Cu3Ga3Te4Se2 [Cc]; r2SCAN+rVV10; formation enthalpy: -0.38 eV per atom
cubic cesium potassium antimonide; r2SCAN+rVV10; formation enthalpy: -0.59 eV per atom
zinc monoantimonide [P-1]; r2SCAN+rVV10; formation enthalpy: -0.03 eV per atom [measured: ZnSb (Pbca): formation enthalpy = -3.6 kcal/mol (298 K)]
Zr-Zn compound ZrZn5 [P6/mmm]; r2SCAN; formation enthalpy: -0.19 eV per atom
GdSbTe3 [R3m]; r2SCAN+rVV10; formation enthalpy: -0.85 eV per atom
CuBrCl3 [P-1]; r2SCAN+rVV10; formation enthalpy: -0.46 eV per atom
magnesium manganese indium sulfide Mg2MnIn3S8 [C2/m]; r2SCAN; formation enthalpy: -1.04 eV per atom
MnCoGe [P-62m]; r2SCAN; formation enthalpy: -0.16 eV per atom
NiICl4 [C2/c]; r2SCAN+U+rVV10; formation enthalpy: -0.52 eV per atom
Y-Mg-Pt compound Y17Mg11Pt8 [Pmmm]; r2SCAN; formation enthalpy: -0.71 eV per atom
Ca-Fe-Pb compound Ca5FePb3 [P63/mcm]; r2SCAN; formation enthalpy: -0.38 eV per atom
ZrP2O6F2 [P-3m1]; r2SCAN+rVV10; formation enthalpy: -2.98 eV per atom
Pt13Zn3 [Amm2]; r2SCAN; formation enthalpy: -0.26 eV per atom
francium iron fluoride Fr2Fe3F8 [C2/m]; r2SCAN+U; formation enthalpy: -2.64 eV per atom
Ni2FeSnO6 [R3]; r2SCAN+U; formation enthalpy: -1.46 eV per atom
rubidium gadolinium oxide Rb5GdO4 [Pmmn]; r2SCAN+rVV10; formation enthalpy: -1.82 eV per atom
silver magnesium indium sulfide Ag2MgInS4 [I-4]; r2SCAN; formation enthalpy: -0.64 eV per atom
calcium gallium tin oxide CaGa2SnO6 [R-3]; r2SCAN; formation enthalpy: -2.25 eV per atom
Mg-In compound MgIn [Pmma]; r2SCAN; formation enthalpy: -0.12 eV per atom
V-Fe-Pt compound V2FePt2 [C2/m]; r2SCAN; formation enthalpy: -0.42 eV per atom
AuTeSe4 [C2/m]; r2SCAN+rVV10; formation enthalpy: 0.05 eV per atom
Mo-Co-Rh compound Mo2CoRh [Pmmm]; r2SCAN; formation enthalpy: -0.01 eV per atom
cesium potassium oxide CsK2O [P-1]; r2SCAN+rVV10; formation enthalpy: -0.89 eV per atom
K3NS2O6·H2O [P-1]; r2SCAN; formation enthalpy: -1.56 eV per atom
copper technetium chloride Cu3TcCl8 [C2]; r2SCAN; formation enthalpy: -0.79 eV per atom
yttrium bismuth arsenide Y3Bi2As [P-3m1]; r2SCAN+rVV10; formation enthalpy: -1.34 eV per atom
copper gold sulfide Cu3AuS2 [P1]; r2SCAN; formation enthalpy: -0.17 eV per atom
Na2AgPSe4 [I-4]; r2SCAN+rVV10; formation enthalpy: -0.62 eV per atom
strontium magnesium platinum silicide SrMgPt2Si2 [P-3m1]; r2SCAN; formation enthalpy: -0.90 eV per atom
Rh-Ga compound Rh6Ga5 [Immm]; r2SCAN; formation enthalpy: -0.65 eV per atom
lanthanum gold silicide La2AuSi [Amm2]; r2SCAN; formation enthalpy: -0.82 eV per atom
TaMnB [Pmma]; r2SCAN; formation enthalpy: -0.55 eV per atom